Computed values

Q: What does MS0 give for Ti4TaS7Se3 [P3m1] (remark: doubtful: it includes the strain energy of another functional's geometry)?
A: The formation energy per atom is -1.26 eV atom⁻¹.

Task: estimate the DFT (PBEsol) result for Ga4CuNi5 [P4/mmm].
Answer: formation energy per atom -0.35 eV atom⁻¹

Q: What does PET-OMat-S (machine-learned potential) give for Ag2Cu3Ru4 [Imm2]?
A: The formation energy per atom is 0.38 eV atom⁻¹.

Task: estimate the RPA@r²SCAN result for Li2Au [Immm] (remark: doubtful: it includes the strain energy of another functional's geometry).
Answer: formation energy per atom -0.40 eV atom⁻¹

Q: What does r2SCAN meta-GGA give for Ni3Mn3Fe [R3m] (remark: doubtful: it includes the strain energy of another functional's geometry)?
A: The formation energy per atom is 0.37 eV atom⁻¹.

Q: What does r²SCAN+rVV10 give for GeCl3F3Si [C2/m]?
A: The formation energy per atom is -1.87 eV atom⁻¹.

Task: estimate the PET-OMat-S (machine-learned potential) result for Sn2TiWSe8 [C2/m].
Answer: formation energy per atom -0.49 eV atom⁻¹

Task: estimate the SOGGA result for Fe2Pr2O3Se2 [I4/mmm] (remark: doubtful: it includes the strain energy of another functional's geometry).
Answer: formation energy per atom -1.89 eV atom⁻¹

Q: What does AM05 give for In2AsPS6 [Pmmm] (remark: doubtful: it includes the strain energy of another functional's geometry)?
A: The formation energy per atom is -0.12 eV atom⁻¹.

Task: estimate the r²SCAN+rVV10 result for Cs4Ag2PBi [Amm2].
Answer: formation energy per atom -0.43 eV atom⁻¹

Q: What does PET-MAD-S 1.6 (machine-learned potential) give for BeCd3S4 [P-43m]?
A: The formation energy per atom is -0.90 eV atom⁻¹.

Q: What does optB88-vdW give for Al3RuTa2 [P63/mmc] (remark: doubtful: it includes the strain energy of another functional's geometry)?
A: The formation energy per atom is -0.38 eV atom⁻¹.

Q: What does HSE06 hybrid DFT give for Ta5Hf3N8 [Amm2]?
A: The formation energy per atom is -1.36 eV atom⁻¹.

Task: estimate the SevenNet-0 (machine-learned potential) result for InPt6Ge [Fmmm].
Answer: formation energy per atom -0.24 eV atom⁻¹

Task: estimate the DFT-LDA result for MnTiSe4 [C2/m] (remark: doubtful: it includes the strain energy of another functional's geometry).
Answer: formation energy per atom -0.70 eV atom⁻¹

Task: estimate the optB88-vdW result for ZrAu3 [Pmmn].
Answer: formation energy per atom -0.56 eV atom⁻¹